non-crystalline InGaZnO₄ formed by cooling at 3 kelvin per picosecond, Zn atom (bonded to 4 O; 3.36 Å from the defect) at an O vacancy holding two H (charge +2; as one H on metal and a hydroxyl; the missing O was bonded to 2 In and 1 Zn; nearest metals In at 2.1 Å, Zn at 2.1 Å, In at 2.2 Å, Ga at 2.9 Å and Zn at 3.4 Å) by DFT-r2SCAN (remark: such values missed their lab check; a learned potential made the glass) => ⁶⁷Zn quadrupolar coupling constant C_Q -27.2 MHz, asymmetry parameter of the nuclear quadrupole interaction 0.82